## monoclinic HfO2 [No. 14], C atom occupying an O lattice site (C_O), charge -1, spin 1/2, on the O site with 4 Hf at a mean 2.20 Å, about C1 symmetry, nucleus: O with 4 Hf at 2.15 to 2.22 Å, 2.69 Å from the atom with the most spin
HSE06 hybrid DFT results
remark: this charge is never the stable one
smallest-magnitude principal value of the ¹⁷O hyperfine tensor: -4.94 MHz
¹⁷O principal hyperfine coupling constant (middle by magnitude): -5.11 MHz
oxygen-17 hyperfine interaction tensor eigenvalue farthest from zero: -19.4 MHz
A_iso^core(¹⁷O): 3.52 MHz

## N on O's site in amorphous InGaZnO4 of low density (5.24 g/cm³), at an O site originally bonded to Zn at 2.02 Å, Zn at 2.04 Å, In at 2.22 Å, In at 2.23 Å, Fermi level at the conduction band minimum, against ½N2 and ½O2
HSE06 (relaxed in HSE06) results
remark: a learned potential made the glass; not checked against measurements, and a related check on crystals missed; one site in one model; includes a lasting rearrangement of the glass
formation energy in charge state +1: 5.77 eV

## diamond cubic Si [Fd-3m], Cu on Si's site, charge +1, spin 1, about C3v symmetry, nucleus: Cu with 4 Si at 2.35 to 2.42 Å, part of the defect and with the most spin
r2SCAN on HSE06 geometries results
remark: transition-metal guests' couplings missed their lab check; the ground state is unsure; the orbital term is left out, and may be large
⁶³Cu anisotropic hyperfine constant b (A∥ = a + 2b): -28.7 MHz

## B1-phase GaN with In occupying 8.33% of cation sites, no applied stress, one SQS realization with cell contents Ga44In4N48
DFT (PBEsol) results
remark: not checked against measurements
cell length a: 4.262 Å

## B at the coincidence interface of Rh(111) with TiN(001), one solute atom per 1.00 nm², matched at 16:11 surface cells, rotated by 4.3°, TiN strained by 2.4% and -0.8%
RPBE results
remark: the same calculation in r2SCAN missed its lab check; an idealized interface, with no sites tried inside the TiN
solute-induced change in the work of separation per solute atom in the Rice-Wang model, solute on the TiN side after fracture (negative = embrittling): 2.97 eV

## gaseous Zr(vinyl)(OMe)3
PBE0-D3(BJ) results
central-atom-to-ligand Zr-C distance: 2.239 Å
central-atom-to-ligand Zr-O distance: 1.920 Å
IAO charge on the central Zr: 1.55 e
Bader charge of the central Zr atom: 2.54 e

## OH-terminated amorphous SiO2 (4.1 OH nm⁻²), band of the O-H stretch of OH bonded to Si (2 modes per cell) at the reacting site before the step O-H* + Hf(NEtMe)4 → O-Hf(NEtMe)3* + HNEtMe, computational cell 1.5 nm² in area
r2SCAN+rVV10 results
remark: such values missed their lab check in r2SCAN+rVV10; one small patch, and a learned potential made the glass
lowest harmonic frequency in the band: 3831 cm⁻¹
ν̃_harm of the band's highest-wavenumber component: 3861 cm⁻¹
harmonic infrared absorption frequency for surface-normal polarisation: 3859 cm⁻¹
harmonic vibrational frequency (E ∥ surface): 3835 cm⁻¹

## Ta in place of one Ir atom 4.6 Å below the stepped Ir(211) surface
RPBE on rescaled rev-vdW-DF2 geometries results
remark: the same calculation in rev-vdW-DF2 missed its lab check on pure metals
substitution energy E_sub (Ta on the Ir site, elemental solid reference states): -1.96 eV